{"formula": "LaTl2Cl5", "sg": "Pnma", "xc": "HSE06 hybrid DFT", "theoretical direct band gap [eV]": 4.73, "theoretical fundamental gap including spin–orbit effects [eV]": 4.40, "mass per unit volume [g/cm³]": 4.90, "energy relative to competing phases [meV/atom]": -23, "lab value": "LaTl2Cl5 (Pnma): density = 5.16 g/cm³ (single crystal, Ce-doped)"}
{"formula": "InP", "case": "Sn(P) defect", "xc": "the study of a defect (r²SCAN+rVV10, along one configuration coordinate)", "defect luminescence FWHM at 300 K [eV]": 0.27, "defect Huang-Rhys factor S": 9.9}
{"formula": "Al2CaAs2O7", "sg": "R32", "xc": "r2SCAN meta-GGA", "mass per unit volume [g/cm³]": 3.41, "energy relative to competing phases [meV/atom]": 18, "crystal binding energy relative to isolated atoms [eV per atom]": 5.41}
{"formula": "Zr5KTe10", "sg": "P-1", "case": "(01-1) face", "xc": "DFT-LDA", "specific surface energy [J/m²]": 0.10}
{"formula": "ordered ZnTe0.5S0.5", "sg": "Cm", "xc": "r2SCAN meta-GGA", "atomic volume [A^3/atom]": 23.8}
{"formula": "Y3Si6N11", "sg": "P4bm", "case": "Fe(i) defect", "xc": "r²SCAN, against HSE06's band edges", "position of the defect's donor level below E_CBM [eV]": 0.75, "acceptor charge transition level referenced to the VBM [eV]": 3.79, "depth ΔE of the deepest defect level from the closer of Ec and Ev [eV]": 1.91}
{"formula": "langasite-type HfGa5La3O14", "xc": "r2SCAN meta-GGA", "net magnetic moment μ [μ_B/atom]": 0.00}
{"formula": "CsLiSe", "sg": "P4/nmm", "xc": "r2SCAN meta-GGA", "mass per unit volume [g/cm³]": 4.15, "energy relative to competing phases [meV/atom]": -25, "crystal binding energy relative to isolated atoms [eV per atom]": 2.98}